compound, symmetry, system, functional, result
Nb3V8Sn, P3m1, Mössbauer signal from 119Sn nuclei, DFT (r2SCAN), Sn isomer shift δ (vs. CaSnO3 or SnO2) 1.24 mm/s; Mössbauer quadrupole splitting of tin -0.09 mm/s; electric field gradient V_zz at Sn 1.12 ×10²¹ V/m²; electric field gradient asymmetry η at the tin nucleus 0.00
Rb2ZnSnBr6, R-3, Mössbauer signal from 119Sn nuclei, r2SCAN+rVV10, Sn isomer shift δ (vs. CaSnO3 or SnO2) 4.13 mm/s; Mössbauer quadrupole splitting of tin -0.09 mm/s; electric field gradient V_zz at Sn 1.05 ×10²¹ V/m²; electric field gradient asymmetry η at the tin nucleus 0.00
RbSn2Br5, I4/mcm, Mössbauer signal from 119Sn nuclei, r2SCAN+rVV10, Sn isomer shift δ (vs. CaSnO3 or SnO2) 3.95 mm/s; Mössbauer quadrupole splitting of tin -1.13 mm/s; electric field gradient V_zz at Sn 12.7 ×10²¹ V/m²; electric field gradient asymmetry η at the tin nucleus 0.66
Rh2ZnSn, Fm-3m, Mössbauer signal from 119Sn nuclei, DFT (r2SCAN), Sn isomer shift δ (vs. CaSnO3 or SnO2) 1.22 mm/s; Mössbauer quadrupole splitting of tin 0.00 mm/s
TiFeRhSn, F-43m, 119Sn Mössbauer spectrum, DFT (r2SCAN), Sn isomer shift δ (vs. CaSnO3 or SnO2) 1.22 mm/s; Mössbauer quadrupole splitting of tin -0.05 mm/s; electric field gradient V_zz at Sn 0.62 ×10²¹ V/m²; electric field gradient asymmetry η at the tin nucleus 0.00
SrSnBi4, C2/m, 119Sn Mössbauer spectrum, r2SCAN+rVV10, Sn isomer shift δ (vs. CaSnO3 or SnO2) 2.91 mm/s; Mössbauer quadrupole splitting of tin 0.63 mm/s; electric field gradient V_zz at Sn -7.57 ×10²¹ V/m²; electric field gradient asymmetry η at the tin nucleus 0.06
La6AgSn, I4/mmm, Mössbauer signal from 119Sn nuclei, DFT (r2SCAN), Sn isomer shift δ (vs. CaSnO3 or SnO2) 1.89 mm/s; Mössbauer quadrupole splitting of tin 0.13 mm/s; electric field gradient V_zz at Sn -1.54 ×10²¹ V/m²; electric field gradient asymmetry η at the tin nucleus 0.00
Nb5Rh6Sn, Cmmm, Mössbauer signal from 119Sn nuclei, DFT (r2SCAN), Sn isomer shift δ (vs. CaSnO3 or SnO2) 1.45 mm/s; Mössbauer quadrupole splitting of tin -0.56 mm/s; electric field gradient V_zz at Sn 6.67 ×10²¹ V/m²; electric field gradient asymmetry η at the tin nucleus 0.23
ScHfSnC, P63mc, Mössbauer signal from 119Sn nuclei, DFT (r2SCAN), Sn isomer shift δ (vs. CaSnO3 or SnO2) 2.12 mm/s; Mössbauer quadrupole splitting of tin 2.76 mm/s; electric field gradient V_zz at Sn -33.3 ×10²¹ V/m²; electric field gradient asymmetry η at the tin nucleus 0.00
Cs2Cu3SnF12, R-3m, 119Sn Mössbauer spectrum, DFT (r2SCAN), Sn isomer shift δ (vs. CaSnO3 or SnO2) -0.22 mm/s; Mössbauer quadrupole splitting of tin -0.20 mm/s; electric field gradient V_zz at Sn 2.36 ×10²¹ V/m²; electric field gradient asymmetry η at the tin nucleus 0.02
AgSnF5, C2/c, Mössbauer signal from 119Sn nuclei, DFT (r2SCAN), Sn isomer shift δ (vs. CaSnO3 or SnO2) -0.18 mm/s; Mössbauer quadrupole splitting of tin -1.62 mm/s; electric field gradient V_zz at Sn 19.4 ×10²¹ V/m²; electric field gradient asymmetry η at the tin nucleus 0.16
Mn5SnCl12, C2/m, Mössbauer signal from 119Sn nuclei, r2SCAN+rVV10, Sn isomer shift δ (vs. CaSnO3 or SnO2) 4.41 mm/s; Mössbauer quadrupole splitting of tin -0.26 mm/s; electric field gradient V_zz at Sn 3.14 ×10²¹ V/m²; electric field gradient asymmetry η at the tin nucleus 0.01
La3Au9Sn2, Immm, Mössbauer signal from 119Sn nuclei, DFT (r2SCAN), Sn isomer shift δ (vs. CaSnO3 or SnO2) 2.01 mm/s; Mössbauer quadrupole splitting of tin -0.87 mm/s; electric field gradient V_zz at Sn 10.3 ×10²¹ V/m²; electric field gradient asymmetry η at the tin nucleus 0.31
Ba3SnAs4, Pnma, Mössbauer signal from 119Sn nuclei, r2SCAN+rVV10, Sn isomer shift δ (vs. CaSnO3 or SnO2) 1.81 mm/s; Mössbauer quadrupole splitting of tin -0.62 mm/s; electric field gradient V_zz at Sn 6.85 ×10²¹ V/m²; electric field gradient asymmetry η at the tin nucleus 0.80
LuCoSn, Pnma, 119Sn Mössbauer spectrum, DFT (r2SCAN), Sn isomer shift δ (vs. CaSnO3 or SnO2) 1.58 mm/s; Mössbauer quadrupole splitting of tin -0.54 mm/s; electric field gradient V_zz at Sn 6.37 ×10²¹ V/m²; electric field gradient asymmetry η at the tin nucleus 0.41
BaCaSnSb2, Cmc21, 119Sn Mössbauer spectrum, r2SCAN+rVV10, Sn isomer shift δ (vs. CaSnO3 or SnO2) 2.76 mm/s; Mössbauer quadrupole splitting of tin 0.62 mm/s; electric field gradient V_zz at Sn -7.40 ×10²¹ V/m²; electric field gradient asymmetry η at the tin nucleus 0.20